Computed values

compound & space group & case & functional & remark & surface energy [J/m²] \\
\hline
monoclinic Li2TiO3 (lithium metatitanate) & C2/m, monoclinic & (11-1)-oriented surface & DFT (r2SCAN) & - & 1.08 \\
Ba3ZrRu2O9 & P63/mmc & (10-10) surface & DFT (r2SCAN) & - & 1.20 \\
rhombohedral UTh3N6 (11-23) surface & R-3, rhombohedral & - & DFT (r2SCAN) & - & 1.28 \\
rhombohedral Ta6C3N (2-1-16) surface & R3, rhombohedral & - & r2SCAN+rVV10 & - & 3.31 \\
Sc3AlN2 & P63/mmc & (20-21) surface & DFT (r2SCAN) & - & 1.50 \\
monoclinic Sn2CuSb3 (001) surface & Cc, monoclinic & - & r2SCAN+rVV10 & - & 0.64 \\
tetragonal Ag4Zr3 (110) surface & I4/mmm, tetragonal & - & DFT (r2SCAN) & - & 1.53 \\
orthorhombic PtHo (001) surface & Pnma, orthorhombic & - & DFT (r2SCAN) & - & 1.34 \\
orthorhombic BaLi2Si (010) surface & Pmmn, orthorhombic & - & DFT (r2SCAN) & - & 0.58 \\
monoclinic Sr2SiS4 (011) surface & P21/m, monoclinic & - & DFT (r2SCAN) & - & 0.33 \\
orthorhombic InCo2Sc6 (110) surface & Immm, orthorhombic & - & DFT (r2SCAN) & - & 1.31 \\
tetragonal Ni2BaSi2 (103) surface & I4/mmm, tetragonal & spin-restricted & DFT (r2SCAN) & perhaps lowered by a distortion & 0.83 \\
monoclinic CrGaO3 (100) surface & C2/m, monoclinic & - & DFT (r2SCAN) & - & 0.98 \\
monoclinic Y4NCl5 (401) surface & C2/m, monoclinic & - & r2SCAN+rVV10 & - & 0.45 \\
monoclinic Y3LaS6 (20-1) surface & P21/m, monoclinic & - & r2SCAN+rVV10 & - & 0.83 \\
Suzuki phase CdNa6Cl8 (110) surface & - & - & DFT (r2SCAN) & - & 0.31 \\
orthorhombic Cd9Ru4La11 (100) surface & Cmmm, orthorhombic & - & DFT (r2SCAN) & - & 0.81 \\
monoclinic LiGe3SbTe5 (001) surface & Cm, monoclinic & - & DFT (r2SCAN) & may be polar & 0.36 \\
orthorhombic TlHClF (110) surface & Ima2, orthorhombic & - & r2SCAN+rVV10 & - & 0.23 \\
rhombohedral ScAlO3 (scandium aluminate) & R3c, rhombohedral & (10-14)-oriented surface & DFT (r2SCAN) & - & 1.80 \\
orthorhombic MgK2Te2 (130) surface & Ibam, orthorhombic & - & r2SCAN+rVV10 & - & 0.30 \\
SrPdIn6 & P4/mmm & (101) surface & r2SCAN+rVV10 & perhaps lowered by a distortion & 0.83 \\
rhombohedral AlGeTe (0001) surface & R-3m, rhombohedral & - & DFT (r2SCAN) & - & 0.03 \\
orthorhombic Mg3Te2Se (310) surface & Cmc21, orthorhombic & - & r2SCAN+rVV10 & - & 0.48 \\